| formula | case | functional | remark | A_iso(⁶¹Ni) [MHz] |
|---|---|---|---|---|
| antiferrodistortive STO | nickel on the titanium site, charge -1, spin 1/2, about C1 symmetry, nucleus: Ni with 6 O at 1.90 to 2.06 Å, part of the defect and with the most spin | r2SCAN on HSE06 geometries | transition-metal guests' couplings missed their lab check; much of the isotropic part may be the PAW potential's error; some of the distortion may be the host's own; the orbital term is left out, and may be large | 45.8 |